Calculated properties

α-silicon nitride, substitutional yttrium impurity at the silicon site (Y_Si), at the 6c position, 4 × N at ⟨d⟩ = 1.74 Å by r2SCAN → net atomic charge of Y from Bader analysis, defect charge state -3 2.02 e